Calculated properties

[r2SCAN meta-GGA] TiRh5P (P4/mmm): electrons per atom (filled shells, Ti 3d) = 2.7, band centre from the Fermi level (filled shells, Ti 3d) = -2.28 eV, electrons per atom (filled shells, Rh 4d) = 8.2, band centre from the Fermi level (filled shells, Rh 4d) = -2.78 eV, electrons per atom (filled shells, P 3p) = 3.4, band centre from the Fermi level (filled shells, P 3p) = -5.43 eV
[r2SCAN meta-GGA] Sr2GaSn6 (Amm2): electrons per atom (filled shells, Ga 4s) = 1.2, band centre from the Fermi level (filled shells, Ga 4s) = -7.30 eV, electrons per atom (filled shells, Ga 4p) = 2.4, band centre from the Fermi level (filled shells, Ga 4p) = -4.19 eV, electrons per atom (filled shells, Sn 5s) = 1.5, band centre from the Fermi level (filled shells, Sn 5s) = -7.17 eV
[r2SCAN meta-GGA] HfRhAu2 (Pmmn): electrons per atom (filled shells, Hf 5d) = 3.0, band centre from the Fermi level (filled shells, Hf 5d) = -3.21 eV, electrons per atom (filled shells, Rh 4d) = 8.5, band centre from the Fermi level (filled shells, Rh 4d) = -2.28 eV, electrons per atom (filled shells, Au 5d) = 9.6, band centre from the Fermi level (filled shells, Au 5d) = -5.18 eV
[r2SCAN meta-GGA] LiSn(CO3)(PO4) (P2_1/m): electrons per atom (filled shells, Sn 5s) = 0.6, band centre from the valence band top (filled shells, Sn 5s) = -7.93 eV, electrons per atom (filled shells, Sn 5p) = 0.9, band centre from the valence band top (filled shells, Sn 5p) = -5.60 eV, electrons per atom (filled shells, C 2p) = 1.4, band centre from the valence band top (filled shells, C 2p) = -5.22 eV
[r2SCAN+U] CePuO5 (C2/c): electrons per atom (filled shells, Pu 5f) = 4.7, band centre from the valence band top (filled shells, Pu 5f) = -2.21 eV, electrons per atom (filled shells, O 2p) = 4.5, band centre from the valence band top (filled shells, O 2p) = -2.66 eV
[r2SCAN+rVV10] TlCdAsTe3 (P2_1/m): electrons per atom (filled shells, Te 5p) = 4.4, band centre from the valence band top (filled shells, Te 5p) = -2.09 eV
[r2SCAN meta-GGA] Ni6Zn5Ge (Immm): electrons per atom (filled shells, Ge 4p) = 3.5, band centre from the Fermi level (filled shells, Ge 4p) = -4.92 eV
[r2SCAN meta-GGA] In3PaF8 (Pm-3m): electrons per atom (filled shells, Pa 5f) = 1.3, band centre from the valence band top (filled shells, Pa 5f) = -3.96 eV, electrons per atom (filled shells, F 2p) = 5.5, band centre from the valence band top (filled shells, F 2p) = -4.11 eV
[r2SCAN meta-GGA] InVO4 (I4_1/amd): electrons per atom (filled shells, In 5s) = 0.5, band centre from the valence band top (filled shells, In 5s) = -5.31 eV, electrons per atom (filled shells, In 5p) = 0.6, band centre from the valence band top (filled shells, In 5p) = -3.60 eV, electrons per atom (filled shells, V 3d) = 2.9, band centre from the valence band top (filled shells, V 3d) = -3.14 eV
[r2SCAN meta-GGA] La2RhPdP2O2 (P-4m2): electrons per atom (filled shells, La 5d) = 1.4, band centre from the Fermi level (filled shells, La 5d) = -4.29 eV, electrons per atom (filled shells, La 4f) = 0.2, band centre from the Fermi level (filled shells, La 4f) = -3.48 eV, electrons per atom (filled shells, Rh 4d) = 8.3, band centre from the Fermi level (filled shells, Rh 4d) = -3.31 eV
[r2SCAN+U] CaFeF4 (C2/c): electrons per atom (filled shells, Fe 3d) = 6.1, band centre from the valence band top (filled shells, Fe 3d) = -3.38 eV, electrons per atom (filled shells, F 2p) = 5.8, band centre from the valence band top (filled shells, F 2p) = -5.03 eV
[r2SCAN meta-GGA] Hf5Sn3S (P6_3/mcm): electrons per atom (filled shells, Hf 5d) = 3.2, band centre from the Fermi level (filled shells, Hf 5d) = -2.59 eV, electrons per atom (filled shells, Sn 5s) = 1.2, band centre from the Fermi level (filled shells, Sn 5s) = -8.45 eV, electrons per atom (filled shells, Sn 5p) = 3.0, band centre from the Fermi level (filled shells, Sn 5p) = -3.30 eV